Calculations on the reaction 3 Al(CH3CH(CH2)CH3)3(g) + Ti(N(CH3)2)4(g) → Al3Ti(s) + 9 CH3C(CH2)CH3(g) + 4 CH3NCH2(g) + 13/2 H2(g) with RPBE//rev-vdW-DF2 (remark: this method missed its lab check, putting depositions too far uphill) yield an E_elec(products) − E_elec(reactants) of 8.11 eV, a free energy change of the reaction at 200 °C, 1 bar of each gas of -4.51 eV, a free energy change of the reaction at 300 °C, 1 bar of each gas of -6.73 eV and a free energy change of the reaction at 400 °C, 1 bar of each gas of -8.96 eV.
With RPBE//rev-vdW-DF2, we obtain for the reaction Ru(EtCp)2(g) + SiHCl3(g) → RuSi(s) + 2 cyclo[C(CHCH3)CHCHCHCH](g) + 3 HCl(g) (remark: this method missed its lab check, putting depositions too far uphill) an E_elec(products) − E_elec(reactants) of 3.00 eV, a free energy change of the reaction at 200 °C, 1 bar of each gas of 0.40 eV, a free energy change of the reaction at 300 °C, 1 bar of each gas of -0.08 eV and a free energy change of the reaction at 400 °C, 1 bar of each gas of -0.56 eV.
Calculations on the reaction 2 Ru(acac)3(g) + 12 SiH2Cl2(g) → Ru2Si3(s) + 9 SiCl2(g) + 9 C2H2(g) + 12 CO(g) + 21 H2(g) + 6 HCl(g) (acac: acetylacetonate) with optB88-vdW//rev-vdW-DF2 (remark: this method missed its lab check, putting depositions too far uphill) yield an E_elec(products) − E_elec(reactants) of 52.98 eV, a free energy change of the reaction at 200 °C, 1 bar of each gas of 18.44 eV, a free energy change of the reaction at 300 °C, 1 bar of each gas of 12.32 eV and a free energy change of the reaction at 400 °C, 1 bar of each gas of 6.16 eV.
Calculations on the reaction MoCp(CO)2(NO)(g) + 11 N2O(g) → Mo(s) + 7 CO2(g) + 5/2 H2(g) + 23/2 N2(g) with RPBE//rev-vdW-DF2 (remark: this method missed its lab check, putting depositions too far uphill) yield an E_elec(products) − E_elec(reactants) of -27.87 eV, a free energy change of the reaction at 200 °C, 1 bar of each gas of -34.67 eV, a free energy change of the reaction at 300 °C, 1 bar of each gas of -35.90 eV and a free energy change of the reaction at 400 °C, 1 bar of each gas of -37.15 eV.
With optB88-vdW//rev-vdW-DF2, we obtain for the reaction Ru(cymene)(tmm)(g) + 14 O2(g) → Ru(s) + 14 CO2(g) + 10 H2(g) (cymene: p-cymene, tmm: trimethylenemethane) (remark: this method missed its lab check, putting depositions too far uphill) an E_elec(products) − E_elec(reactants) of -54.89 eV, a free energy change of the reaction at 200 °C, 1 bar of each gas of -61.19 eV, a free energy change of the reaction at 300 °C, 1 bar of each gas of -62.20 eV and a free energy change of the reaction at 400 °C, 1 bar of each gas of -63.25 eV.
Calculations on the reaction Ni(tmeda)Cl2(g) + 2 SiH2Cl2(g) → NiSi(s) + tmeda(g) + SiCl2(g) + 4 HCl(g) (tmeda: tetramethylethylenediamine) with r2SCAN+rVV10//rev-vdW-DF2 (remark: this method missed its lab check, putting depositions too far uphill) yield an E_elec(products) − E_elec(reactants) of 3.68 eV, a free energy change of the reaction at 200 °C, 1 bar of each gas of 1.37 eV, a free energy change of the reaction at 300 °C, 1 bar of each gas of 0.93 eV and a free energy change of the reaction at 400 °C, 1 bar of each gas of 0.50 eV.
Calculations on the reaction Ir(C2H4)2(acac)(g) + 47/4 O2(g) → Ir(s) + 9 CO2(g) + 15/2 H2O(g) (acac: acetylacetonate) with RPBE//rev-vdW-DF2 (remark: this method missed its lab check, putting depositions too far uphill) yield an E_elec(products) − E_elec(reactants) of -48.98 eV, a free energy change of the reaction at 200 °C, 1 bar of each gas of -51.00 eV, a free energy change of the reaction at 300 °C, 1 bar of each gas of -51.46 eV and a free energy change of the reaction at 400 °C, 1 bar of each gas of -51.93 eV.
Calculations on the reaction Ti(N(CH3)2)2Cl2(g) + 6 SiH3Cl(g) → TiSi2(s) + 2 CH3NCH2(g) + 4 SiCl2(g) + 10 H2(g) with rev-vdW-DF2 (remark: this method missed its lab check, putting depositions too far uphill) yield an E_elec(products) − E_elec(reactants) of 7.83 eV, a free energy change of the reaction at 200 °C, 1 bar of each gas of 1.69 eV, a free energy change of the reaction at 300 °C, 1 bar of each gas of 0.59 eV and a free energy change of the reaction at 400 °C, 1 bar of each gas of -0.53 eV.